First-principles data

KBrO4 in Pnma, (001) surface, ending in O over O and K; r²SCAN; calculated gap at face: 4.23 eV
(101) tetragonal Ti2MnO4 surface in #88, terminated by half a plane of Ti, with Mn beneath; r2SCAN+U; calculated gap at face: 0.64 eV
(001) monoclinic Cs2GeSe3 surface in #12, terminated by half a plane of Se, with CsGe beneath; r2SCAN+rVV10; calculated gap at face: 2.03 eV
(100) tetragonal BiAgF4 surface in #123, terminated by half a plane of BiF2, with AgF2 beneath; r²SCAN; calculated gap at face: 2.41 eV